Simulation summary

Formula & System & Method & Remark & E^f at E_F of the metal electrode, vs. H2 and O2 molecules [eV] \\
\hline
H on O's site in a stack of monoclinic HfO2(010) between TiN(001) electrodes with 3.7 more O per nm² & 2.0 Å from the outermost electrode layer at interface 1, site with 2 Hf + 1 Ti nearest neighbours, areal density 9.4×10¹³ cm⁻² & LAK & one site in one model; not checked against measurements & 4.72 \\